| Compound | Symmetry | Case | Theory | Result |
|---|---|---|---|---|
| CrMoCN | P3m1 | -2% biaxial strain in the (0001) plane | SevenNet-l3i5 (machine-learned potential) | energy relative to the unstrained cell 16.77 meV/atom; mean in-plane stress, positive in tension -14.36 GPa |
| Mo₃Co₃Cu | R3m | at 8 GPa | PBEsol | lattice constant a 2.611 Å; lattice constant c 44.03 Å; density 10.12 g/cm³; mean distance to the nearest neighbour 2.517 Å |